Simulation summary

At the G₀W₀@r2SCAN level, CdSiAsP (space group I212121) shows a theoretical excess of the least direct gap over the band gap by G0W0, before the exciton of 0.00 eV.
According to r2SCAN+rVV10, titanium diphosphide (TiP2) (space group Pnma) has an elongation of the equilibrium shape of 1.04, a flatness of the equilibrium shape of 1.03, a share of the equilibrium shape on its main form of face of 23 %, a mean surface energy of the equilibrium shape of 1.429 J/m², a formation energy of a 5 nm particle of -0.761 eV per atom and a sphericity of the equilibrium shape of 0.96.
At the DFT-r2SCAN level, Ni2ZnB (space group C2/m) shows a magnetic moment of 0.00 μB per atom.
According to DFT-HSE06, ordered Mg0.25Hg0.75S (space group I-42m) has a theoretical band gap of 1.34 eV.
At the DFT-HSE06 level, Sc3Te2Se (space group C2/m) shows a theoretical band gap of 0.00 eV.
At the DFT-r2SCAN level, LaNiGeN (space group P4/nmm) shows a volume of 16.0 Å³ per atom.
At the DFT-r2SCAN level, the (101) surface of SrAu10Zn2 (space group Fmmm) shows a work function of 4.45 eV.
At the DFT-r2SCAN level, LiSc2O3 (space group Cmmm) shows a volume of 10.2 Å³ per atom.
According to DFT-HSE06, rubidium holmium cadmium selenide (RbHoCdSe3) (space group Cmcm) (remark: 4f levels left out) has a theoretical least direct gap of 3.01 eV and a theoretical band gap with spin-orbit coupling of 2.89 eV.
At the DFT-r2SCAN level, epsilon-Cu3Sn (100) (space group Pmmn) shows a work function of 4.66 eV.
According to DFT-r2SCAN, the (100) face of yttrium pyrogermanate (Y2Ge2O7) (space group P21/c) has a surface energy of 1.09 J/m².
According to DFT-r2SCAN, intermetallic HoAu2Zn9 (space group I41/amd) (remark: 4f moments left out) has a magnetic moment of 0.00 μB per atom.
According to r2SCAN+rVV10, MgZrN2 (space group R-3m) has a theoretical band gap of 1.43 eV.
According to r2SCAN+rVV10, CrNbSe5 (space group P21/m) (remark: the magnetic order is undecided) has a largest atomic moment of 2.81 μB, a magnetisation of 0.22 T, a size of the spin polarisation at Fermi level of 26 % and a lead of parallel spins over the best other order of 1 meV per magnetic atom.
At the DFT-r2SCAN level, intermetallic Nb6OsPd (space group I4/mmm) shows a formation energy of -0.18 eV per atom.
According to r2SCAN+rVV10, the (102) face of lanthanum gold antimonide (LaAuSb2) (space group P4/nmm) has a work function of 3.91 eV.
At the DFT-r2SCAN level, Sr3(AsO4)2 (space group R-3m) shows a density of 4.96 g/cm³, an energy above competing phases of -162 meV/atom and a cohesive energy of 5.12 eV/atom.
According to r2SCAN+U, Fe2O(BO3) warwickite (space group P21/c) has a shear modulus of 57 GPa and a Young's modulus of 153 GPa.
According to r2SCAN+U+rVV10, the (010) surface of LiMg3VO5 (space group Cm) (on: anion) has an adsorption energy of H on an anion of 0.89 eV.
At the r2SCAN+rVV10 level, Hg2CdTeSe2 (space group Cmc21) shows a volume of 30.7 Å³ per atom.
At the the study of a defect (r2SCAN, against HSE06's band edges) level, the Si_Te defect in Al2SiTe (space group I-42d) shows a defect's formation energy in mid-gap, under the growth that favours it of 1.48 eV.
At the r2SCAN+rVV10 level, the v_Hg^{0} defect in Hg2CdTe2S (space group Cmc21) shows a change of the net moment by a vacancy of 0.00 μB.
According to r2SCAN+rVV10, ordered Mg0.5Zn0.5S (space group Pmn21) has a bulk modulus of 70 GPa.
At the r2SCAN+rVV10 level, Rb4OBr2 (space group I4/mmm) shows an elongation of the equilibrium shape of 1, a flatness of the equilibrium shape of 1.46, a share of the equilibrium shape on its main form of face of 45 %, a mean surface energy of the equilibrium shape of 0.18 J/m² and a formation energy of a 5 nm particle of -1.557 eV per atom.